Computed values

formula	case	functional	remark	result
amorphous InGaZnO4 (cooled at 270 K/ps)	O atom (neighbours Ga at 1.85 Å (which has 4 O), Ga at 2.01 Å (5 O), In at 2.08 Å (5 O)), defect-free, quenched sample 8, 1 eV broadening, energy scale calibrated to ZnO's measured peak	LAK with a full core hole on r2SCAN geometries	such values missed their lab check; a learned potential made the glass	O K-edge absorption onset at a cross section of 0.25 Mb 532.15 eV; absorption-weighted mean photon energy ⟨E⟩ at the O K edge from 528 to 548 eV 538.35 eV; 1st peak energy in O K-XANES (of 2 peaks) 534.5 eV; position of the 2nd of 2 oxygen K-edge absorption peaks 541.6 eV
amorphous In-Ga-Zn oxide (In:Ga:Zn = 1:4:1)	O atom (neighbours Ga at 1.91 Å (which has 5 O), Zn at 1.92 Å (4 O), In at 2.44 Å (6 O)), defect-free, quenched sample 3, 1 eV broadening, energy scale calibrated to ZnO's measured peak	r2SCAN with a full core hole	such values missed their lab check; a learned potential made the glass	O K-edge absorption onset at a cross section of 0.25 Mb 531.45 eV; absorption-weighted mean photon energy ⟨E⟩ at the O K edge from 528 to 548 eV 538.55 eV; 1st peak energy in O K-XANES (of 4 peaks) 533.3 eV; position of the 2nd of 4 oxygen K-edge absorption peaks 537.6 eV; photon energy at the 3rd of 4 O K-edge absorption maxima 540.4 eV; oxygen K-edge absorption peak energy (4th of 4 peaks) 544.2 eV
non-crystalline In-Ga oxide of metal composition In:Ga = 2:1	O atom (neighbours In at 2.12 Å (which has 6 O), In at 2.16 Å (5 O), In at 2.20 Å (7 O), In at 2.27 Å (6 O)), non-defective cell, melt-quench realization 2, spectrum broadened by 1 eV, photon energies calibrated using the experimental ZnO peak	LAK with a full core hole on r2SCAN geometries	such values missed their lab check; a learned potential made the glass	O K-edge absorption onset at a cross section of 0.25 Mb 531.65 eV; absorption-weighted mean photon energy ⟨E⟩ at the O K edge from 528 to 548 eV 538.52 eV; 1st peak energy in O K-XANES (of 3 peaks) 533.3 eV; position of the 2nd of 3 oxygen K-edge absorption peaks 538.2 eV; photon energy at the 3rd of 3 O K-edge absorption maxima 545.6 eV
In-Ga-Zn oxide (amorphous, 3:2:1 metal atomic ratio)	O atom (of a hydroxyl; neighbours Ga at 2.04 Å (which has 5 O), In at 2.22 Å (6 O), In at 2.41 Å (6 O); H at 0.972 Å; 0.97 Å from the defect) at interstitial H (charge +1; as a hydroxyl; nearest metals Ga at 2.5 Å, In at 2.6 Å, In at 2.8 Å, In at 3.1 Å and In at 3.3 Å), 1 eV line broadening, absolute energy scale set by the measured peak of ZnO	LAK with a full core hole on r2SCAN geometries	such values missed their lab check; a learned potential made the glass	O K-edge absorption onset at a cross section of 0.25 Mb 533.49 eV; absorption-weighted mean photon energy ⟨E⟩ at the O K edge from 528 to 548 eV 539.23 eV; 1st peak energy in O K-XANES (of 3 peaks) 535.2 eV; position of the 2nd of 3 oxygen K-edge absorption peaks 539.6 eV; photon energy at the 3rd of 3 O K-edge absorption maxima 541.7 eV
amorphous In-Ga-Zn oxide (In:Ga:Zn = 2:2:1)	O atom (of a hydroxyl; neighbours Zn at 2.09 Å (which has 4 O), In at 2.16 Å (6 O), Zn at 2.18 Å (6 O); H at 0.977 Å; 0.98 Å from the defect) at interstitial H (charge +1; as a hydroxyl; nearest metals Zn at 2.4 Å, Zn at 2.6 Å, In at 2.7 Å, In at 2.7 Å and In at 2.8 Å), 1 eV broadening, energy scale calibrated to ZnO's measured peak	r2SCAN with a full core hole	such values missed their lab check; a learned potential made the glass	O K-edge absorption onset at a cross section of 0.25 Mb 533.34 eV; absorption-weighted mean photon energy ⟨E⟩ at the O K edge from 528 to 548 eV 539.37 eV; 1st peak energy in O K-XANES (of 3 peaks) 536.7 eV; position of the 2nd of 3 oxygen K-edge absorption peaks 539.3 eV; photon energy at the 3rd of 3 O K-edge absorption maxima 545.4 eV
non-crystalline In-Ga oxide of metal composition In:Ga = 3:1	O atom (neighbours Ga at 1.97 Å (which has 5 O), Ga at 2.05 Å (6 O), In at 2.33 Å (6 O), In at 2.33 Å (6 O)), non-defective cell, melt-quench realization 6, spectrum broadened by 1 eV, photon energies calibrated using the experimental ZnO peak	LAK with a full core hole on r2SCAN geometries	such values missed their lab check; a learned potential made the glass	O K-edge absorption onset at a cross section of 0.25 Mb 531.76 eV; absorption-weighted mean photon energy ⟨E⟩ at the O K edge from 528 to 548 eV 538.62 eV; 1st peak energy in O K-XANES (of 3 peaks) 535.0 eV; position of the 2nd of 3 oxygen K-edge absorption peaks 537.3 eV; photon energy at the 3rd of 3 O K-edge absorption maxima 540.0 eV
In-Ga-Zn oxide (amorphous, 2:3:1 metal atomic ratio)	O atom (neighbours In at 2.10 Å (which has 5 O), In at 2.13 Å (5 O), In at 2.22 Å (6 O), In at 2.31 Å (6 O)), non-defective cell, melt-quench realization 2, spectrum broadened by 1 eV, photon energies calibrated using the experimental ZnO peak	r2SCAN with a full core hole	such values missed their lab check; a learned potential made the glass	O K-edge absorption onset at a cross section of 0.25 Mb 531.92 eV; absorption-weighted mean photon energy ⟨E⟩ at the O K edge from 528 to 548 eV 538.18 eV; 1st peak energy in O K-XANES (of 3 peaks) 533.1 eV; position of the 2nd of 3 oxygen K-edge absorption peaks 537.6 eV; photon energy at the 3rd of 3 O K-edge absorption maxima 544.9 eV
Ga$_{2}$O$_{3}$ in the amorphous state	O atom (neighbours Ga at 1.79 Å (which has 4 O), Ga at 1.84 Å (4 O)), non-defective cell, melt-quench realization 6, spectrum broadened by 1 eV, photon energies calibrated using the experimental ZnO peak	r2SCAN with a full core hole	such values missed their lab check; a learned potential made the glass	O K-edge absorption onset at a cross section of 0.25 Mb 531.79 eV; absorption-weighted mean photon energy ⟨E⟩ at the O K edge from 528 to 548 eV 538.21 eV; O K-edge XAS peak position (only peak) 533.5 eV
amorphous Ga-Zn oxide (Ga:Zn = 1:5)	O atom (neighbours Ga at 1.87 Å (which has 5 O), Zn at 1.91 Å (4 O), Zn at 1.96 Å (4 O)), defect-free, quenched sample 1, 1 eV broadening, energy scale calibrated to ZnO's measured peak	r2SCAN with a full core hole	such values missed their lab check; a learned potential made the glass	O K-edge absorption onset at a cross section of 0.25 Mb 532.21 eV; absorption-weighted mean photon energy ⟨E⟩ at the O K edge from 528 to 548 eV 538.60 eV; O K-edge XAS peak position (only peak) 534.7 eV
non-crystalline Ga-Zn oxide of metal composition Ga:Zn = 1:2	O atom (of those within 4 Å) whose 1s level changes most at an O vacancy (charge +2)	r2SCAN with half a core hole	such values missed their lab check; a learned potential made the glass; most sites include a lasting rearrangement of the glass	onset energy of oxygen K-shell absorption (0.25 Mb crossing, 1 eV spectral broadening, calibrated with the measured ZnO peak, average of the 6 atoms with bonds to 1 Ga and 2 Zn) 531.79 eV; onset energy of oxygen K-shell absorption (0.25 Mb crossing, 1 eV spectral broadening, calibrated with the measured ZnO peak, average of the 10 atoms with bonds to 1 Ga and 3 Zn) 532.15 eV; site-averaged O K-edge XANES centroid (31 sites, range 528–548 eV, broadening 1 eV, aligned to the experimental ZnO peak) 538.93 eV; centre of gravity of the oxygen K-edge X-ray absorption from 528 to 548 eV, with 1 eV broadening and the energy scale set by the measured ZnO peak, smallest of 31 site values 538.36 eV; center of gravity of the O K-edge absorption spectrum between 528 and 548 eV (broadened by 1 eV, calibrated against the measured peak of ZnO, highest of 31 sites) 539.54 eV; 1σ of the O K-edge XANES centroid (N = 31 sites) 0.25 eV
amorphous In-Ga oxide (In:Ga = 1:2)	O atom (neighbours Ga at 1.81 Å (which has 4 O), Ga at 1.87 Å (6 O), Ga at 1.93 Å (5 O)), defect-free, quenched sample 2, 1 eV broadening, energy scale calibrated to ZnO's measured peak	r2SCAN with a full core hole	such values missed their lab check; a learned potential made the glass	O K-edge absorption onset at a cross section of 0.25 Mb 533.09 eV; absorption-weighted mean photon energy ⟨E⟩ at the O K edge from 528 to 548 eV 539.22 eV; 1st peak energy in O K-XANES (of 2 peaks) 535.4 eV; position of the 2nd of 2 oxygen K-edge absorption peaks 543.5 eV
non-crystalline Ga-Zn oxide of metal composition Ga:Zn = 2:1	O atom (neighbours Zn at 1.87 Å (which has 4 O), Ga at 1.88 Å (5 O), Zn at 1.95 Å (4 O)), non-defective cell, melt-quench realization 8, spectrum broadened by 1 eV, photon energies calibrated using the experimental ZnO peak	r2SCAN with half a core hole	such values missed their lab check; a learned potential made the glass	O K-edge absorption onset at a cross section of 0.25 Mb 531.92 eV; absorption-weighted mean photon energy ⟨E⟩ at the O K edge from 528 to 548 eV 539.27 eV; 1st peak energy in O K-XANES (of 3 peaks) 535.1 eV; position of the 2nd of 3 oxygen K-edge absorption peaks 542.5 eV; photon energy at the 3rd of 3 O K-edge absorption maxima 546.7 eV
In-Ga-Zn oxide (amorphous, 3:1:1 metal atomic ratio)	O atom (neighbours In at 2.12 Å (which has 4 O), In at 2.13 Å (4 O), In at 2.28 Å (6 O), In at 2.40 Å (6 O); 2.31 Å from the defect) at an O vacancy (charge +2; the missing O was bonded to 2 In and 2 Zn; nearest metals Zn at 2.1 Å, In at 2.2 Å, In at 2.4 Å, Zn at 3.1 Å and In at 3.8 Å), 1 eV line broadening, absolute energy scale set by the measured peak of ZnO	r2SCAN with a full core hole	such values missed their lab check; a learned potential made the glass	O K-edge absorption onset at a cross section of 0.25 Mb 531.14 eV; absorption-weighted mean photon energy ⟨E⟩ at the O K edge from 528 to 548 eV 537.84 eV; 1st peak energy in O K-XANES (of 3 peaks) 533.1 eV; position of the 2nd of 3 oxygen K-edge absorption peaks 536.8 eV; photon energy at the 3rd of 3 O K-edge absorption maxima 538.5 eV
non-crystalline In-Zn oxide of metal composition In:Zn = 5:1	O atom (neighbours In at 2.05 Å (which has 5 O), In at 2.06 Å (5 O), In at 2.14 Å (5 O)), non-defective cell, melt-quench realization 2, spectrum broadened by 1 eV, photon energies calibrated using the experimental ZnO peak	r2SCAN with a full core hole	such values missed their lab check; a learned potential made the glass	O K-edge absorption onset at a cross section of 0.25 Mb 531.29 eV; absorption-weighted mean photon energy ⟨E⟩ at the O K edge from 528 to 548 eV 538.37 eV; 1st peak energy in O K-XANES (of 4 peaks) 533.0 eV; position of the 2nd of 4 oxygen K-edge absorption peaks 536.3 eV; photon energy at the 3rd of 4 O K-edge absorption maxima 541.3 eV; oxygen K-edge absorption peak energy (4th of 4 peaks) 543.9 eV
In-Ga-Zn oxide (amorphous, 2:1:2 metal atomic ratio)	O atom (neighbours Ga at 1.88 Å (which has 4 O), In at 2.06 Å (5 O), In at 2.30 Å (6 O); 2.24 Å from the defect) at an O vacancy (charge +2; the missing O was bonded to 2 In and 1 Ga; nearest metals Ga at 2.0 Å, In at 2.2 Å, In at 2.5 Å, Ga at 3.3 Å and Zn at 3.6 Å), 1 eV line broadening, absolute energy scale set by the measured peak of ZnO	r2SCAN with a full core hole	such values missed their lab check; a learned potential made the glass; includes a lasting rearrangement of the glass	O K-edge absorption onset at a cross section of 0.25 Mb 530.99 eV; absorption-weighted mean photon energy ⟨E⟩ at the O K edge from 528 to 548 eV 538.41 eV; 1st peak energy in O K-XANES (of 5 peaks) 533.0 eV; position of the 2nd of 5 oxygen K-edge absorption peaks 534.7 eV; photon energy at the 3rd of 5 O K-edge absorption maxima 537.7 eV; oxygen K-edge absorption peak energy (4th of 5 peaks) 541.3 eV
non-crystalline In-Zn oxide of metal composition In:Zn = 1:3	O atom (neighbours Zn at 2.02 Å (which has 4 O), Zn at 2.03 Å (4 O), In at 2.20 Å (5 O), In at 2.24 Å (6 O)), non-defective cell, melt-quench realization 6, spectrum broadened by 1 eV, photon energies calibrated using the experimental ZnO peak	LAK with a full core hole on r2SCAN geometries	such values missed their lab check; a learned potential made the glass	O K-edge absorption onset at a cross section of 0.25 Mb 531.43 eV; absorption-weighted mean photon energy ⟨E⟩ at the O K edge from 528 to 548 eV 538.27 eV; 1st peak energy in O K-XANES (of 4 peaks) 533.2 eV; position of the 2nd of 4 oxygen K-edge absorption peaks 535.1 eV; photon energy at the 3rd of 4 O K-edge absorption maxima 537.9 eV; oxygen K-edge absorption peak energy (4th of 4 peaks) 544.7 eV
In-Ga-Zn oxide (amorphous, 5:1:6 metal atomic ratio)	O atom (of a hydroxyl; neighbours In at 2.18 Å (which has 5 O), In at 2.22 Å (6 O), In at 2.55 Å (6 O); H at 0.971 Å; 0.97 Å from the defect) at interstitial H (charge +1; as a hydroxyl; nearest metals In at 2.6 Å, In at 2.7 Å, In at 2.7 Å, Zn at 2.9 Å and Ga at 2.9 Å), 1 eV line broadening, absolute energy scale set by the measured peak of ZnO	LAK with a full core hole on r2SCAN geometries	such values missed their lab check; a learned potential made the glass; includes a lasting rearrangement of the glass	O K-edge absorption onset at a cross section of 0.25 Mb 533.29 eV; absorption-weighted mean photon energy ⟨E⟩ at the O K edge from 528 to 548 eV 539.02 eV; 1st peak energy in O K-XANES (of 3 peaks) 535.3 eV; position of the 2nd of 3 oxygen K-edge absorption peaks 538.8 eV; photon energy at the 3rd of 3 O K-edge absorption maxima 541.5 eV
non-crystalline In-Ga oxide of metal composition In:Ga = 1:1	O atom (neighbours In at 2.01 Å (which has 5 O), In at 2.04 Å (5 O), In at 2.22 Å (6 O)), non-defective cell, melt-quench realization 7, spectrum broadened by 1 eV, photon energies calibrated using the experimental ZnO peak	r2SCAN with half a core hole	such values missed their lab check; a learned potential made the glass	O K-edge absorption onset at a cross section of 0.25 Mb 530.77 eV; absorption-weighted mean photon energy ⟨E⟩ at the O K edge from 528 to 548 eV 538.67 eV; 1st peak energy in O K-XANES (of 3 peaks) 532.6 eV; position of the 2nd of 3 oxygen K-edge absorption peaks 539.1 eV; photon energy at the 3rd of 3 O K-edge absorption maxima 544.6 eV
non-crystalline In-Zn oxide of metal composition In:Zn = 2:1	O atom (neighbours Zn at 1.97 Å (which has 4 O), Zn at 2.00 Å (4 O), In at 2.16 Å (6 O), In at 2.41 Å (5 O)), non-defective cell, melt-quench realization 5, spectrum broadened by 1 eV, photon energies calibrated using the experimental ZnO peak	r2SCAN with a full core hole	such values missed their lab check; a learned potential made the glass	O K-edge absorption onset at a cross section of 0.25 Mb 531.53 eV; absorption-weighted mean photon energy ⟨E⟩ at the O K edge from 528 to 548 eV 538.25 eV; 1st peak energy in O K-XANES (of 3 peaks) 533.6 eV; position of the 2nd of 3 oxygen K-edge absorption peaks 536.8 eV; photon energy at the 3rd of 3 O K-edge absorption maxima 544.9 eV
In-Ga-Zn oxide (amorphous, 10:1:1 metal atomic ratio)	O atom (of those within 4 Å) whose 1s level changes most at an O vacancy (charge 0)	LAK with a full core hole on r2SCAN geometries	such values missed their lab check; a learned potential made the glass; some sites may ionize in a larger cell; some sites aren't minima in HSE06; some sites include a lasting rearrangement of the glass	mean O K-edge NEXAFS onset of the 8 sites having 4 In as bonded neighbours (threshold of 0.25 Mb, spectra broadened by 1 eV and calibrated to the experimental peak of ZnO) 531.11 eV; site-averaged O K-edge XANES centroid (26 sites, range 528–548 eV, broadening 1 eV, aligned to the experimental ZnO peak) 538.23 eV; centre of gravity of the oxygen K-edge X-ray absorption from 528 to 548 eV, with 1 eV broadening and the energy scale set by the measured ZnO peak, smallest of 26 site values 537.96 eV; center of gravity of the O K-edge absorption spectrum between 528 and 548 eV (broadened by 1 eV, calibrated against the measured peak of ZnO, highest of 26 sites) 538.83 eV; 1σ of the O K-edge XANES centroid (N = 26 sites) 0.23 eV; E$_{centroid}$ (O K-edge XAS, 528–548 eV, 1 eV broadening, calibrated to expt. ZnO peak, avg. of the 4 sites bonded to 2 In + 1 Ga) 538.44 eV
non-crystalline In-Zn oxide of metal composition In:Zn = 1:5	O atom (of a hydroxyl; neighbours Zn at 2.06 Å (which has 4 O), Zn at 2.07 Å (4 O), Zn at 2.09 Å (4 O); H at 0.970 Å; 0.97 Å from the defect) at interstitial H (charge +1; as a hydroxyl; nearest metals Zn at 2.4 Å, Zn at 2.5 Å, Zn at 2.5 Å, Zn at 2.6 Å and Zn at 2.7 Å), 1 eV line broadening, absolute energy scale set by the measured peak of ZnO	r2SCAN with half a core hole	such values missed their lab check; a learned potential made the glass; includes a lasting rearrangement of the glass	O K-edge absorption onset at a cross section of 0.25 Mb 533.71 eV; absorption-weighted mean photon energy ⟨E⟩ at the O K edge from 528 to 548 eV 539.89 eV; 1st peak energy in O K-XANES (of 2 peaks) 538.5 eV; position of the 2nd of 2 oxygen K-edge absorption peaks 542.7 eV
amorphous In-Ga-Zn oxide (In:Ga:Zn = 4:1:1)	O atom (neighbours In at 2.06 Å (which has 6 O), In at 2.06 Å (5 O), In at 2.20 Å (6 O)), defect-free, quenched sample 5, 1 eV broadening, energy scale calibrated to ZnO's measured peak	r2SCAN with a full core hole	such values missed their lab check; a learned potential made the glass	O K-edge absorption onset at a cross section of 0.25 Mb 531.38 eV; absorption-weighted mean photon energy ⟨E⟩ at the O K edge from 528 to 548 eV 538.11 eV; 1st peak energy in O K-XANES (of 2 peaks) 533.0 eV; position of the 2nd of 2 oxygen K-edge absorption peaks 537.5 eV
amorphous In-Ga-Zn oxide (In:Ga:Zn = 1:2:1)	O atom (neighbours Ga at 1.87 Å (which has 4 O), Zn at 1.92 Å (4 O), Zn at 1.97 Å (4 O), Zn at 2.06 Å (4 O)), defect-free, quenched sample 7, 1 eV broadening, energy scale calibrated to ZnO's measured peak	r2SCAN with a full core hole	such values missed their lab check; a learned potential made the glass	O K-edge absorption onset at a cross section of 0.25 Mb 533.02 eV; absorption-weighted mean photon energy ⟨E⟩ at the O K edge from 528 to 548 eV 538.50 eV; O K-edge XAS peak position (only peak) 536.2 eV
amorphous In-Ga-Zn oxide (In:Ga:Zn = 2:1:3)	O atom (neighbours Zn at 1.94 Å (which has 4 O), Zn at 2.03 Å (4 O), In at 2.10 Å (6 O), Zn at 2.13 Å (4 O)), defect-free, quenched sample 2, 1 eV broadening, energy scale calibrated to ZnO's measured peak	r2SCAN with half a core hole	such values missed their lab check; a learned potential made the glass	O K-edge absorption onset at a cross section of 0.25 Mb 531.62 eV; absorption-weighted mean photon energy ⟨E⟩ at the O K edge from 528 to 548 eV 538.56 eV; O K-edge XAS peak position (only peak) 536.3 eV